Q: What does r2SCAN with HSE06 band edges give for fluorine substituting for sulfur in Y₂OS₂ [P2₁/c, No. 14] (Wyckoff position 4e (0.18, 0.63, 0.58), at the chemical potential limit most favorable to the defect)?
A: The energy of formation for net charge +1 with the electron chemical potential at the VBM is -1.78 eV and the energy of formation for net charge 0 with the electron chemical potential at the VBM is 1.70 eV.

Q: What does r2SCAN+rVV10 with HSE06 band edges give for interstitial Cu in Cu2SiTe3 [Cc] (remark: further charges may be stable)?
A: The trap level E_t − E_v (+1/−1) is 0.74 eV and the trap depth E_c − E_t (+1/−1) is 0.13 eV.

Task: estimate the r²SCAN result for the CaAl₂As₂O₇ (10-14) surface [R32, No. 155] (O-terminated, with Al, O and O beneath, from the bulk band edges).
Answer: IP 6.30 eV

Q: What does r²SCAN give for the Al₂WO₆ (0001) surface [P-31m, No. 162] (terminated by half a plane of Al, with 3 O beneath, from the bulk band edges)?
A: The IP is 8.89 eV.

Task: estimate the r²SCAN result for the (101) surface of YTi2Al4 [I4/mmm] (ending in 2 Al over Ti).
Answer: surface energy per unit area 1.65 J m-2

Task: estimate the HSE06 result for CuRhF5 [C2/c].
Answer: computed single-layer band gap 3.49 eV

Q: What does r2SCAN+rVV10 with HSE06 band edges give for fluorine substituting for selenium in HgCd₂Te₂Se [Cmc2₁, No. 36] (in the growth regime where the defect forms most readily)?
A: The energy of formation for net charge +1 with the electron chemical potential at the VBM is 0.39 eV and the energy of formation for net charge -1 with the electron chemical potential at the VBM is 2.05 eV.

Task: estimate the HSE06 result for interstitial boron (Bᵢ) diffusion in zircon-type ZrSiO₄ [I4₁/amd, No. 141] (charge state +3).
Answer: ΔE_m ([0 0 1] direction) 0.57 eV